Simulation summary

crystal & space group & functional & remark & enthalpy of mixing ΔH$_{mix}$ from the P41212 end members TeO$_{2}$ and SeO$_{2}$ [meV atom⁻¹] \\
\hline
O$_{8}$Se$_{3}$Te & C2, monoclinic & HSE06 hybrid DFT & doubtful: it includes the strain energy of another functional's geometry & -14.14 \\